Calculated properties

At the r2SCAN + Boltzmann transport with a constant mean free path level, Nb₅Pt₃O in P6₃/mcm, hexagonal (crystal structure from r2SCAN) (remark: this method missed its lab check; the mean Hall coefficient's sign depends on the scattering that is assumed; may not be converged; so anisotropic that a polycrystal's value can lie far from the mean) shows a weak-field ordinary Hall coefficient at 295 K with the magnetic field along the a axis of 4.07 ×10⁻¹⁰ m³/C, an ordinary part of the weak-field Hall coefficient at 295 K for H//c (RH < 0 if electron-like) of 8.83 ×10⁻¹⁰ m³/C and a direction-averaged initial slope dρ_H/dB of the ordinary Hall resistivity at 295 K (negative if electron-like) of 5.66 ×10⁻¹⁰ m³/C.